monoclinic hafnium oxide [#14], pair made of an Al-on-Hf substitution and a Lu-on-Hf substitution (Al_Hf–Lu_Hf), charge -1, spin 1/2, about C1 symmetry, nucleus: Hf with 7 O at 2.03 to 2.28 Å, 3.72 Å from the atom with the most spin / r2SCAN on HSE06 geometries (remark: this charge is never the stable one) / net spin on the atom (in its Voronoi cell): 0.000 electrons